{"compound": "TlGaO2", "space_group": "Ima2", "system": "(010) slab, t_film = 4.0 Å", "method": "DFT-HSE06", "E_surf [J m⁻²]": 0.75}
{"compound": "tetragonal rutile vanadium dioxide", "method": "DFT-PBEsol", "magnetic moment [μB per atom]": 0.33}